DFT results

crystal, space group, case, method, remark, result
bare AlN(10-10), -, "C atom (bonded to 2 H, N and C; C-N 1.51 Å, C-C 1.52 Å) of intact adsorbed Hf(NEtMe)4, coverage 0.59 per nm²", r2SCAN ΔSCF on r2SCAN+rVV10 geometries, "not checked against measurements; partly dissociated, with a bond stretched by over 18%; at best metastable, as a reacted form is lower", "E_B(C 1s) − E_B(C 1s of C bonded to 2 H, N and C in gas-phase Hf(NEtMe)4) -0.59 eV; initial-state component of the C 1s CLS relative to C bonded to 2 H, N and C in gaseous TEMAH 0.56 eV; final-state part of the C 1s CLS vs. C bonded to 2 H, N and C in gas-phase TEMAH -1.15 eV"
rhombohedral lanthanum aluminum oxide, -, "vanadium substituting for Al, spin state with total moment 0 μB for defect charge +2 and 1 μB for defect charge +1", DD-r2SCAN, such values missed their lab check, "FWHM at 0 K of the luminescence from electron capture by a centre of charge +2 0.55 eV; spectral width of the emission at T = 0 K (h⁺ capture, initial q = +1) 0.54 eV"
Hf(NH₂)Cl* → Hf(HCl)(NH)* on Hf/N-terminated HfN(100), -, -, r2SCAN+rVV10//rev-vdW-DF2, this method puts whole depositions too far uphill, "reaction energy relative to isolated adsorbed species, without coadsorbate interactions 3.58 eV"
non-crystalline In–Ga–Zn oxide with [In]:[Ga]:[Zn] = 1:4:1, -, "Ga atom (bonded to 4 O and 1 H; to 5 O without the defect; 1.82 Å from the defect) at an O vacancy holding one H (charge +1; as H on metal; the missing O was bonded to 3 Ga and 1 Zn; nearest metals Ga at 1.8 Å, Ga at 2.0 Å, Ga at 2.4 Å, Zn at 2.6 Å and Ga at 3.6 Å)", LAK on r2SCAN geometries, such values missed their lab check; a learned potential made the glass, gallium-71 quadrupolar coupling C_Q 13.2 MHz
vanadium aluminum carbide, P6₃/mmc, "MAX phase, (101̄0)[1̄21̄0] shear, other stresses relaxed", r2SCAN, -, true shear stress at a shear strain of 21% 23.6 GPa; true shear stress at a shear strain of 24.5% 24.6 GPa; true shear stress at a shear strain of 26.2% 24.5 GPa; true shear stress at a shear strain of 28% 23.6 GPa
Ga₂O₃ in the amorphous phase, -, "Ga atom (bonded to 5 O; 3.34 Å from the defect) at interstitial H (charge +1; as a hydroxyl; nearest metals Ga at 2.3 Å, Ga at 2.4 Å, Ga at 2.7 Å, Ga at 2.7 Å and Ga at 3.0 Å)", HSE06 on r2SCAN geometries, such values missed their lab check; a learned potential made the glass, gallium-71 quadrupolar coupling C_Q -6.5 MHz
C, Fd-3m, "Al on C's site next to Mg on C's site, charge +1, spin 1, about C3v symmetry, nucleus: C with 3 C at 1.49 to 1.51 Å and 1 Mg at 1.99 Å, with the most spin, mean of 3 alike", r2SCAN on HSE06 geometries, -, ∫(ρ↑ − ρ↓) dV over the atom's Voronoi cell 0.414 electrons
ruthenium monosilicide, Pm3̄m, "freestanding 1.44-nm-thick (110)-oriented thin film, number of atomic layers: 7, T: 300 K, transport axis: [001]", PBEsol on rescaled r2SCAN geometries, not checked against measurements, ballistic conductance per unit width at E − E_F = -0.2 eV 13.7 G₀/nm; ballistic conductance per unit width at E − E_F = -0.1 eV 13.5 G₀/nm; ballistic conductance per unit width at E − E_F = +0.1 eV 12.6 G₀/nm; ballistic conductance per unit width at E − E_F = +0.2 eV 12.2 G₀/nm
tantalum mononitride, P6̄m2, "Sb solute, rich limits from the elemental reference phases or the onset of spontaneous vacancy formation, neglecting secondary compound phases", optB86b-vdW on r2SCAN geometries, the same calculation in r2SCAN missed its lab check; this route is in doubt, "Q (V_N mechanism, equilibrium, Ta-rich, from the most stable site) 8.99 eV; equilibrium E_a for N-vacancy-assisted diffusion from the ground-state site, N-rich 17.00 eV"
face-centered cubic elemental silver, -, "vacancy-assisted diffusion of substitutional Mo on Ag sites, path: the lowest for long-range travel", RPBE, -, migration barrier E_m 0.86 eV
the reaction SiClI* → SiI* + Cl* on Si-terminated Mo5Si3(110), -, -, harmonic transition-state theory on optB88-vdW//rev-vdW-DF2, the same calculation in rev-vdW-DF2 missed its lab check on barriers, "log10 k_f(200 °C) in s⁻¹ 4.4; log10 k_f(300 °C) in s⁻¹ 5.8; log10 k_f(400 °C) in s⁻¹ 6.8; log₁₀(k_−1/s⁻¹), reverse step, per site with θ = 1 for each reacting adsorbate, T = 300 °C 3.1"
reaction Ru(PhEt)(chd)* → Ru(PhEt)* + chd* on Ru(10-15), -, "PhEt: ethylbenzene, chd: 1,3-cyclohexadiene", harmonic transition-state theory on rev-vdW-DF2, "this method missed its lab check on barriers; an adsorbate's ring lies on the surface, and has nearly left its metal", "log₁₀(k_−1/s⁻¹), reverse step, per site with θ = 1 for each reacting adsorbate, T = 300 °C 1.2"
gas-phase ligand-exchange reaction SiH₂I₂ + SiH(CH₃)₃ → SiH₃I + SiI(CH₃)₃, -, -, ωB97X-D3(BJ), -, "ΔS‡(298 K, 1 bar) relative to separated reactants on the singlet surface -163.8 J/(mol K); ΔE_ZPE (singlet TS minus separated reactants) 3.3 kJ/mol"
Nb3/Al(111), -, "lowest-energy structure found, unreacted with the surface", r2SCAN+rVV10, this method missed its lab check, energy released per atom when isolated adatoms aggregate into the cluster (positive if exothermic) 1.41 eV; energy to remove one atom from the cluster as an isolated adatom 2.13 eV; per-atom energy with the bulk metal as zero 1.70 eV; E_b = (E_slab + n E_atom − E_cluster/slab)/n 5.06 eV
zincblende indium(III) phosphide, -, "C-vacancy pair (C_P–Va_P), charge +1, spin 1/2, about Cs symmetry, nucleus: In with 3 P at 2.52 Å, 4.43 Å from the atom with the most spin, mean of 2 alike", DD-PBE0 on HSE06 geometries, this charge is never the stable one; the isotropic part lacks core polarization, "A_iso(¹¹⁵In) 84.6 MHz; axial component of the ¹¹⁵In hyperfine tensor, (A∥ − a_iso)/2 38.5 MHz"
gallium dangling bond back-bonded to three arsenic atoms near the interface of HfO₂ with the (110) surface of GaAs, -, "1.0 Å into the GaAs from interface 1, the upper (110) face of GaAs against HfO2, total charge 0, reaction: Ga• + H2O → Ga-OH + H", r2SCAN + harmonic transition-state theory, "one path at one site in one model; the released atom ends up bonded, not free; may include a change elsewhere in the stack; only H's modes are counted; no tunnelling; not checked against measurements", hydrogen-to-deuterium isotope effect on the backward reaction rate at 125 °C 1.6; hydrogen-to-deuterium isotope effect on the backward reaction rate at 400 °C 1.5
reaction Ni(dmap)2* → Ni(CH3N(CH3)CHCH(CH3)O)(dmap)* + H* on Ni/Si-terminated NiSi(111) precovered with 7.8 Ni per nm², -, "1.54 nm² cell, dmap: 1-dimethylamino-2-propoxide", harmonic transition-state theory on RPBE//rev-vdW-DF2, "may be too fast, as any rise to the separated fragments isn't counted", log10 k_f(200 °C) in s⁻¹ -5.4; log10 k_f(300 °C) in s⁻¹ -2.2; log10 k_f(400 °C) in s⁻¹ 0.0; log10 of the reactive sticking coefficient at 300 °C -12.8
fluorinated m-ZrO₂(1̄11) with 18.0 F/nm², -, "reaction Zr(OH)* + 3 F* → Zr vacancy + ZrF3(OH)(g) at a top Zr atom (originally bonded to 6 F; already out on the surface, 6.4 Å from its lattice site), restructured surface, 1.33 nm² supercell", RPBE//r2SCAN+rVV10, "not checked against measurements; includes a rearrangement of the surface; the surface has many rebuilt forms, and lower ones may exist; the surface is metastable, as it has a lower form", desorption energy (E_des) of the etch product -0.90 eV
a shorted capacitor of polar (Pca21) Hf0.5Zr0.5O2 (001) between W(110) electrodes, -, "8 cation planes thick, ordered alloy, bcc W strained to fit the film, abrupt single-domain model, polarization counted from cubic fluorite, with Ru in place of the metal of the electrode's first plane at its top interface", TASK on r2SCAN+rVV10 geometries, not checked against measurements; an electrode reconstructed, shift in the average of the top and bottom electron barriers on switching the polarization from down to up 0.07 eV
aqueous-phase oxidation of SiH(OH)₂-GeH₃ (a cluster representing SiGe) at the Si-Ge bond by the ClO⁻ ion, -, "extra explicit H2O: 3, etchant: 1 mol/L, reaction type: multistep oxidation", ωB97M-V/SMD//B3LYP-D4, this method missed its lab check, "ΔG of the reactant complex vs. separated reactants (25 °C) 14.8 kJ/mol; relative Gibbs energy of TS1 (Si-O formation, 25 °C, separated reactants taken as zero) 30.6 kJ/mol; ΔG(INT) vs. separated reactants (adduct, 25 °C) 22.1 kJ/mol; G(TS2) − G(separated reactants), Ge–O forming, Si–Ge breaking, O–Cl breaking, 25 °C 34.7 kJ/mol; free energy of the product complex with respect to the isolated reactants at 25 °C -443.5 kJ/mol"
the reaction N(CH3)2* → CH3NCH2* + H* on Al-terminated Al3Ti(110) precovered with 11.4 C per nm², -, 1.4 nm² cell, r2SCAN+rVV10//rev-vdW-DF2, "the same calculation in rev-vdW-DF2 missed its lab check on clean surfaces' barriers; the surface itself rearranges; an adsorbed state may be short-lived; the barrier may be too high, as the path starts above the reactants' lowest state; may include a further rebuilding of the surface", reaction barrier measured from the adsorbed reactant 1.33 eV
the transition state in the aqueous oxidation of the Ge-Ge bond of GeH2(OH)-GeH3 (a cluster model of germanium) by H2O2 with NH3, -, "3 further explicit waters, etchant at 1 mol/L, its parts already together, one-step oxidation; at this point: 2 Ge-O bonds form, Ge-Ge breaks, O-O breaks and H transfer", B3LYP-D4/C-PCM, -, Ge–Ge_LG distance (LG: leaving group) 2.623 Å; imag. freq. (abs. value) 480 cm-1; Ge···O distance for the bond being formed 1.910 Å; entering group–reaction centre–leaving group angle 68 deg
gas-phase dissociation Pt(CO)3(py)⁻ (in loosely held pieces) → Pt(CO)2(py)⁻ (as loosely held pieces) + CO, -, py: pyridine, ωB97M-V//ωB97X-D3(BJ), not checked against measurements, dissociation energy at 0 K 1.16 eV
wurtzite GaN co-doped with Ca (16.7% of cation sites) and Zr (16.7% of cation sites), -, "(0001)-oriented film at 0% biaxial strain, single Ga₃₂Ca₈Zr₈N₄₈ special quasirandom structure", LDA, not checked against measurements, a-axis length 3.325 Å; c-axis lattice parameter 5.239 Å
bare Ni(111) substrate, -, "ordered monolayer of the alcohol C10H5F17O (R-OH → RO* + ½ H2, R = 1H,1H,2H,2H-perfluorodecyl), 3.21 molecules/nm², 1 per cell", rev-vdW-DF2, -, "gauche defect count of the molecular tails 0 per cell; mean molecule–substrate bond count 3 per molecule; avg. bond length, adsorbate O to substrate Ni 1.96 Å"
α-cristobalite SiO2(101) with 4.9 single silanols per nm², -, "C atom (in a molecule with no bond to the surface; bonded to 3 H and C; one of 3 alike) of intact adsorbed Sb(OEt)3, coverage 0.61 per nm²", PBEsol ΔSCF on r2SCAN+rVV10 geometries, "its lab check passed, but had no case like this; less sure, as electrons probably drifted into a level that the hole pulls down", "E_B(C 1s) (adsorbate-free surface E_vac = 0, calibrated to one experimental line) 290.51 eV"
"zinc and tin co-doped zinc blende AlN, 25 at.% Zn and 25 at.% Sn on the cation sublattice", -, "zero stress, one Al₂₄Zn₁₂Sn₁₂N₄₈ special quasirandom structure (SQS)", LDA, not checked against measurements, energy relative to the wurtzite phase 0.2 meV per formula unit
H loss from SiH₃Cl* to give SiH₂Cl* and H* on the Si-terminated (111) facet of CoSi₂ already carrying 5.4 Co adatoms per nm², -, simulation cell of 1.12 nm² in the surface plane, harmonic transition-state theory on r2SCAN+rVV10//rev-vdW-DF2, the same calculation in rev-vdW-DF2 missed its lab check on clean surfaces' barriers; may include the slab's own magnetism; DFT didn't follow the whole path, "log₁₀(k_−1/s⁻¹), reverse step, per site with θ = 1 for each reacting adsorbate, T = 300 °C 8.3; log10 of the reactive sticking coefficient at 300 °C 0.0"
β-Si₃N₄(0001) surface with 6.0 OH groups and 6.0 NH groups per nm², -, "etch step (*N)2(*NH)Si(OH) + HF(g) + NH3(g) → (*N)2SiF(OH)···*NH2 + NH3(g) (HF adding across the Si-N back bond (to *NH), with NH3 as the proton's relay), periodic slab with a lateral area of 1.50 nm²", rev-vdW-DF2//r2SCAN+rVV10, "r2SCAN+rVV10 missed its lab check on barriers; a higher saddle may lie on the way; a lower path may exist; a proton is already shared or passed in the adsorbed state; the saddle covers only a later part of the step; the surface is metastable, as it has a lower form", "activation energy from the adsorbed state 1.53 eV; overall activation energy (maximum energy rise from any state to any later state, desorption included) 1.90 eV"
freestanding ZnO thin film with (100) surfaces and 8 cation layers derived from the Fm-3m rocksalt structure, -, "2×2 slab, coverage of 4 H₂O per 36 Å² on each face", r2SCAN on r2SCAN+rVV10 geometries, the same calculation in r2SCAN+rVV10 missed its lab check, "specific surface energy (mean of both faces, relative to the crystal and free H2O at 0 K) -0.56 J/m^2; ΔE_ads per H₂O vs. the bare slab (exothermic if negative) -0.783 eV"
cyclo[CCHCHCHCH] adsorbed on Al/Ir-terminated IrAl(110) precovered with 4.9 AlCl per nm², -, simulation cell of 1.02 nm² in the surface plane, rev-vdW-DF2, "the layer rearranges into a higher form than its reference, and a lower one may exist", "minimum adsorbate–surface C–Ir distance 2.14 Å; minimum adsorbate–surface C–Al distance 2.29 Å; r_max(C–C), adsorbate-internal bonds 1.50 Å; longest C-H bond length in the adsorbate 1.10 Å"
sapphire (aluminium oxide), -, "Ca-Si pair (Ca_Al–Si_Al), Q = +2, S = 1, ~C1", DD-PBE0 on HSE06 geometries, -, N↑ − N↓ summed over all Al atoms -0.04 electrons; N↑ − N↓ summed over all Ca atoms 0.03 electrons; N↑ − N↓ summed over all O atoms 2.01 electrons; N↑ − N↓ summed over all Si atoms 0.00 electrons